When Y8IrZn2 [C2/m] is calculated with r²SCAN, the density of states within about 0.4 eV of the Fermi energy is 0.773 states/eV per atom.
We ran LDA on Li₃Al₂GaS₆ [Cm] and found that its ΔH_mix relative to LiAlS₂ (R3m) and LiGaS₂ (R3m) is 0.564 meV/atom.
We ran r2SCAN+SOC on a PdTeI(001) slab [P4₂/mmc] (film thickness 8.4 Å) (remark: doubtful: it includes the strain energy of another functional's geometry) and found that its surface energy σ is 0.19 J/m².
When GdNi4In [F-43m] is calculated with r²SCAN, the V/N is 14.4 Å³/atom.
When Al incorporated on the B sublattice (Al_B) (site 1 of 6) in B₈N₃P₄As [Pmm2] (on 1 of 32 sublattice sites) is calculated with AM05 (remark: doubtful: it includes the strain energy of another functional's geometry), the energy of substitution is 0.30 eV.
When a Pt₆NiZn₂(001) slab [Fmmm] (film thickness 11.7 Å) is calculated with HSE (remark: doubtful: it includes the strain energy of another functional's geometry), the surface energy σ is 1.86 J/m².
We ran MACE-MPA-0 (machine-learned potential) on a Zr₂Ru₃PdSi₃(110) slab [Amm2] (film thickness 5.3 Å) and found that its surface energy σ is 2.09 J/m².
We ran GGA-PBEsol on vanadium incorporated on the Ta sublattice (site 2 of 3) in TiTa₅Al₂C₄ [P-3m1] (on 1 of 20 sublattice sites) and found that its energy of substitution is 0.25 eV.